Calculated properties

compound & symmetry & theory & result \\
\hline
ZrCu₂Al₂ & I4/mmm & DFT (r2SCAN) & mean Bader basin volume (Zr) 15.6 Å³; mean Bader basin volume (Cu) 22.3 Å³; mean Bader basin volume (Al) 8.8 Å³ \\
K₃La₂ScSe₆ & C2/m & r2SCAN+rVV10 & mean Bader basin volume (K) 21.6 Å³; mean Bader basin volume (La) 22.1 Å³; mean Bader basin volume (Sc) 11.4 Å³; mean Bader basin volume (Se) 39.5 Å³ \\
Ta₄IrC₂ & Cmcm & DFT (r2SCAN) & mean Bader basin volume (Ta) 12.9 Å³; mean Bader basin volume (Ir) 22.3 Å³; mean Bader basin volume (C) 11.7 Å³ \\
CsTlZnF₄ & P2₁/m & DFT (r2SCAN) & mean Bader basin volume (Cs) 34.5 Å³; mean Bader basin volume (Tl) 27.8 Å³; mean Bader basin volume (Zn) 11.0 Å³; mean Bader basin volume (F) 16.7 Å³ \\
Ni₅Zn₃ & Cmmm & DFT (r2SCAN) & mean Bader basin volume (Ni) 11.5 Å³; mean Bader basin volume (Zn) 10.9 Å³ \\
V5Al3 & I4/mmm & DFT (r2SCAN) & mean Bader basin volume (V) 13.6 Å³; mean Bader basin volume (Al) 14.9 Å³ \\
IrCuZn & C2/m & DFT (r2SCAN) & mean Bader basin volume (Ir) 17.2 Å³; mean Bader basin volume (Cu) 11.2 Å³; mean Bader basin volume (Zn) 10.9 Å³ \\
Y4PdPt3 & Pm & DFT (r2SCAN) & mean Bader basin volume (Y) 15.4 Å³; mean Bader basin volume (Pd) 26.8 Å³; mean Bader basin volume (Pt) 29.5 Å³ \\
Sc₇Sn & Fm-3m & DFT (r2SCAN) & mean Bader basin volume (Sc) 19.7 Å³; mean Bader basin volume (Sn) 42.5 Å³ \\
Y₄Ir₃ & R-3m & DFT (r2SCAN) & mean Bader basin volume (Y) 15.6 Å³; mean Bader basin volume (Ir) 31.5 Å³ \\
Sr₂CuF₈ & P-1 & DFT (r2SCAN) & mean Bader basin volume (Sr) 16.3 Å³; mean Bader basin volume (Cu) 8.8 Å³; mean Bader basin volume (F) 13.6 Å³ \\
Cu5O2(SeO3)2Cl2 & P21/c & r2SCAN+U & mean Bader basin volume (Cu) 10.8 Å³; mean Bader basin volume (Se) 15.3 Å³; mean Bader basin volume (Cl) 27.3 Å³; mean Bader basin volume (O) 12.9 Å³ \\
Y₃Mg₃Rh₂Pt & P-62m & DFT (r2SCAN) & mean Bader basin volume (Y) 16.6 Å³; mean Bader basin volume (Mg) 7.1 Å³; mean Bader basin volume (Rh) 36.8 Å³; mean Bader basin volume (Pt) 42.2 Å³ \\
Ca₃Pd₃Ga₂ & Cmcm & DFT (r2SCAN) & mean Bader basin volume (Ca) 14.7 Å³; mean Bader basin volume (Pd) 29.0 Å³; mean Bader basin volume (Ga) 20.0 Å³ \\
CaFe2O2(AsO4)2 & C2/m & r2SCAN+U & mean Bader basin volume (Ca) 12.5 Å³; mean Bader basin volume (Fe) 7.0 Å³; mean Bader basin volume (As) 7.7 Å³; mean Bader basin volume (O) 14.1 Å³ \\
Ti4GeC2As & P-6m2 & DFT (r2SCAN) & mean Bader basin volume (Ti) 9.1 Å³; mean Bader basin volume (Ge) 22.3 Å³; mean Bader basin volume (C) 13.5 Å³; mean Bader basin volume (As) 20.6 Å³ \\